Task: estimate the evGW0 result for BaSr₇Cr₈O₃₂ (barium strontium chromium oxide) (P1, triclinic).
Answer: calculated electronic band gap 5.82 eV

Task: estimate the HSE06 result for KInTe₂ (potassium indium telluride) (I4/mcm, tetragonal).
Answer: calculated electronic band gap 1.77 eV

Q: What does HSE06 give for LiCu3S3 (R-3)?
A: The calculated electronic band gap is 0.00 eV.

Q: What does HSE06 give for Ag₂ZnSnTeS₃ (Cm, monoclinic)?
A: The calculated electronic band gap is 0.91 eV.